Compound; Space group; Case; Functional; Remark; Result
wurtzite GaN; P63mc; Ge_N, total magnetization (μB): 3 for q = +2, 2 for q = +1, metastable minimum for q = +1; HISS; such barriers missed their lab check, and real ones can be far lower; "Marcus capture barrier (electron capture at charge +2) 2.14 eV; classical capture barrier from the configuration-coordinate curves (hole capture at charge +1) 0.16 eV; Marcus capture barrier (hole capture at charge +1) 0.12 eV"
an isolated pair of neutral Os and Bi atoms; -; lowest electronic state found, relative to the separate atoms; scalar-relativistic CCSD(T); "not checked against measurements; lacks spin-orbit coupling, which matters here; less sure, as one determinant describes the pair poorly"; interaction energy (1.6 Å apart) 28.35 eV
Si(001)-2x1 with a chemisorbed H layer; -; "band of the scissor of SiH2 bonded to two Si (one mode per cell) at the reacting site before the step H* + H* → H2(g) (with one atom from each of two neighbouring top atoms that aren't dimerised (SiH-H and GeH-H); each site atom also has an outer H), 2.4 nm² surface cell"; r²SCAN+rVV10; -; "harmonic wavenumber 911 cm-1; harmonic wavenumber with D in place of H 657 cm-1"
reaction Ir(C2H4)2(Cp)* + O* → Ir(cyclo[CCHCHCHCH])(C2H4)2* + OH* on Ir(211); -; -; optB88-vdW//rev-vdW-DF2; the same calculation in rev-vdW-DF2 missed its lab check; activation barrier from the separately adsorbed reactants 1.03 eV
benzene adsorbed on bare CoSi2(111), ending in a Si-Co-Si trilayer; -; associative (non-dissociative) adsorption at 0.91 nm⁻²; vdW-DF2; not checked against measurements; adsorption energy (negative if bound) 2.35 eV
first transition state in the aqueous cleavage of the Si-Si bond of SiH2(OH)-SiH2PH2 (a cluster model of phosphorus-doped silicon) by OH⁻; -; "3 further explicit waters, etchant at 1 mol/L, associative path; at this point: Si-O forms and 2 H transfers"; B3LYP-D4/C-PCM; -; "Si-Si distance (bond to the leaving group) 2.338 Å; magnitude of the imaginary frequency 126 cm-1; Si-O distance (forming bond) 2.372 Å; angle between the forming bond and the bond to the leaving group 77 degrees"
La2O3 (bulk); P-3m1; etch reaction 1/2 La2O3(s) + 3 HCOOH(g) → La(HCOO)3(g) + 1.5 H2O(g); rev-vdW-DF2//r²SCAN+rVV10; only r2SCAN+rVV10 has a lab check's verdict; overall reaction energy per atom removed 0.14 eV
Ga dangling bond back-bonded to three N atoms near the interface of SiO2 on the polar faces of GaN; -; 0.7 Å into the GaN from interface 1, the Ga face, (0001), of GaN against SiO2, total charge 0, reaction: Ga• + H2O → Ga-OH + H; RPBE; "one path at one site in one model; the released atom ends up bonded, not free; may include a change elsewhere in the stack; not checked against measurements"; "energy of the initial state relative to the neutral dangling bond alone and H2O in the gas -0.65 eV; energy of the transition state relative to the neutral dangling bond alone and H2O in the gas 0.94 eV"
3C-SiC (F-43m) with Te on 3.7% of the Si sites (1.8×10²¹ cm⁻³); -; periodic array of neutral dopants, at the undoped r2SCAN lattice, site symmetry -43m, no spin-orbit coupling; TASK on r²SCAN geometries; "not checked against measurements; another form is close in energy, and other methods may prefer it; the Fermi level is uncertain"; Fermi level above the conduction band edge 1.101 eV
polar orthorhombic (Pca21) Hf0.5Zr0.5O2 with Ti on 9.38% of the cation sites; -; stress-free, one quasi-random Zr15Hf14Ti3O64 cell, uniform polarization reversal with the polar and spacer layers swapping roles; DFT (PBEsol); "not checked against measurements; another path to the same state is lower"; switching barrier 65.2 meV per formula unit
methylated a-SiO2 (SiOCH model) with 2.8 Si-CH3 and 1.4 OH per nm²; -; "reaction O-H* + Ru(tmm)(CO)3 → O-Ru(CO)3(tmm·H)* (Ru(tmm)(CO)3 = tricarbonyl(trimethylenemethane)ruthenium) at a full inhibitor layer of butyltrihydroxysilane (bound by Si(nBu)(OH)3 → SiC4H11O3* + H*; 2.8 per nm²), surface cell area 1.45 nm²"; HSE06-D3(BJ)//r²SCAN+rVV10; "not checked against measurements; from a constrained structure, not a true saddle; one patch of a glass that a learned potential made; the slab may have a lower form; the true top may be higher"; "transition-state energy (relative to the separated reactants) 1.77 eV; activation barrier (from the adsorbed state) 2.36 eV; shift of the transition-state energy by the inhibitor (inhibited less uninhibited surface, each at its best site) 1.33 eV"
disordered RuO2 adlayer on Ru(0001) with surface OH coverage of 3.8 per nm² (model of native RuOx on Ru); -; "reaction Ru(tmm)(CO)3 → Ru(tmm)(CO)2* + CO* (and then CO leaves to the gas; Ru(tmm)(CO)3 = tricarbonyl(trimethylenemethane)ruthenium), in-plane cell area 1.57 nm², pressure of the gas 10 Pa"; transition-state theory on optB88-vdW//r²SCAN+rVV10; "r2SCAN+rVV10 missed its lab check on sticking probabilities; an upper limit; includes a change of the surface's moments; its electronic state is in doubt; one patch of a glass that a learned potential made; the adsorbed molecule has a nearly broken bond"; "log10 of the net rate per site in s⁻¹, ignoring competing reactions (150 °C) -5.6; log10 of the net rate per site in s⁻¹, ignoring competing reactions (250 °C) -4.5; log10 of the net rate per site in s⁻¹, ignoring competing reactions (350 °C) -3.9; log10 of the net rate per site in s⁻¹, ignoring competing reactions (450 °C) -3.5"
2H-WSe2 (P63/mmc) substitutionally doped with vanadium to 5.0×10²⁰ cm⁻³ (3.12% of the tungsten sites); -; neutral dopants periodically arranged in the layered bulk, cell fixed to the undoped r2SCAN+rVV10 one, spin-orbit interaction omitted; LAK on r²SCAN+rVV10 geometries; the same calculation in HSE06 missed its lab check; "optical effective mass (undoped host with as many holes in rigid bands) 0.837 m_e; unscreened plasma energy (undoped host with as many holes in rigid bands) 0.911 eV"
4H-SiC; -; C_i, 4H polytype, charge -1, spin 1/2, about Cs symmetry, nucleus: Si with 4 C at 1.78 to 1.90 Å, 2.53 Å from the atom with the most spin, mean of 2 alike; DD-PBE0 on HSE06 geometries; -; net spin on the atom (in its Voronoi cell) 0.035 electrons
isolated neutral Ti–Sb atom pair; -; lowest state identified, atoms colliding head-on, vs. initial relative kinetic energy; scalar-relativistic MP2; "not checked against measurements; less sure, as one determinant describes the pair poorly"; "distance of closest approach (at 1 eV) 2.051 Å; distance of closest approach (at 3 eV) 1.903 Å; distance of closest approach (at 10 eV) 1.673 Å; distance of closest approach (at 30 eV) 1.423 Å; distance of closest approach (at 3000 eV) 0.423 Å"
HfC; Fm-3m; coherent twin boundary through the cations on (111); DFT (r2SCAN); not checked against measurements; fault energy 917 mJ/m²
In-Ga-O in the amorphous phase (In:Ga at. ratio 1:1); -; "H atom (nearest O at 0.968 and 2.16 Å; its O has Ga at 2.15 Å (which has 5 O), Ga at 2.17 Å (5 O), In at 2.31 Å (5 O)) at interstitial H (charge 0; as a hydroxyl; nearest metals Ga at 2.4 Å, Ga at 2.6 Å, In at 2.7 Å, In at 2.8 Å and Ga at 2.8 Å)"; LAK on r²SCAN geometries; "a learned potential made the glass; this form is never the stable one in HSE06"; net s spin on the atom (in its PAW sphere) -0.002 electrons
amorphous HfO2 with 6.7 OH per nm²; -; "reaction O-[C3H9Si]* + Hf(NMe2)4 → O-Hf(NMe2)3* + [C3H9Si]NMe2 (Hf(NMe2)4 = tetrakis(dimethylamido)hafnium) at a full inhibitor layer of methoxytrimethylsilane (bound by SiMe3(OMe) + H* → SiC3H9* + CH4O; 2.5 per nm²), 1.19 nm² cell"; r²SCAN+rVV10; "an unconfirmed saddle; one patch of a glass that a learned potential made; other bonds change too"; "Bader charge of the reacting O atom at the transition state -1.54 e; Bader charge of the reacting Si atom at the transition state 2.94 e; Bader charge of the reacting Hf atom at the transition state 2.47 e; Bader charge of the reacting N atom at the transition state -1.28 e"
MoO2I2* → MoOI2* + O* on Mo(110) precovered with 23.2 B/nm²; -; supercell area of 1.12 nm²; RPBE//rev-vdW-DF2; "the path may rise further; only an estimate, as no saddle converged"; "activation barrier from the adsorbed reactant 0.41 eV; energy of the transition state relative to the gas-phase reactant -0.03 eV"
amorphous In-Zn oxide (In:Zn = 1:1); -; "O atom (bonded to 2 In and 1 Zn; to 3 In and 1 Zn without the defect; 2.17 Å from the defect) at an O vacancy (charge +2; the missing O was bonded to 3 In and 1 Zn; nearest metals Zn at 2.1 Å, In at 2.4 Å, In at 2.6 Å, In at 2.7 Å and Zn at 2.8 Å)"; HSE06 on r²SCAN geometries; "such values missed their lab check; a learned potential made the glass"; quadrupole coupling C_Q of ¹⁷O 5.78 MHz
Al1 N1; F-43m; 1/2[1-10](110) slip; PBEsol on r²SCAN geometries; not checked against measurements; unstable stacking fault energy (relaxed only along the normal) 3142 mJ/m²
polar o-Hf0.5Zr0.5O2 with 6.25% of the cations replaced by Gd and 1.56% of the O sites left vacant as compensation; -; (111) film, +1% biaxial strain, Hf15Zr15Gd2O63 SQS cell, single domain, axis 1 = long axis, axis 3 ∥ P (fluorite reference); DFT (r2SCAN); not checked against measurements; "elastic constant C44 81 GPa; elastic constant C55 67 GPa; elastic constant C66 104 GPa"
AlN in the flat-layer P6_3/mmc-type hexagonal structure (planarity imposed), 25% of cation sites occupied by Er; -; stress-free, Al36Er12N48 SQS supercell, one configuration; HSE06 on r²SCAN+rVV10 geometries; not checked against measurements; energy relative to the wurtzite phase 225.5 meV per formula unit
the reaction SiH2N(C(CH3)(NCH(CH3)2))(CH(CH3)2)* → iPr-amd* + SiH2* on Co/Si-terminated CoSi(100); -; iPr-amd: N,N'-diisopropylacetamidinate; harmonic transition-state theory on optB88-vdW//rev-vdW-DF2; the same calculation in rev-vdW-DF2 missed its lab check on barriers; "log10 of the forward rate constant in s⁻¹ (200 °C) 8.6; log10 of the forward rate constant in s⁻¹ (300 °C) 9.2; log10 of the forward rate constant in s⁻¹ (400 °C) 9.6; log10 of the backward rate constant in s⁻¹ (300 °C, per site at unit coverages) 7.4"